Simulation summary

compound, symmetry, functional, remark, ΔH_mix relative to AlB5N5As (Cm) and GaB5N5As (Cm) [meV atom⁻¹]
triclinic ordered Al0.5Ga0.5B5N5As, #1, DFT-LDA, doubtful: it includes the strain energy of another functional's geometry, -4.468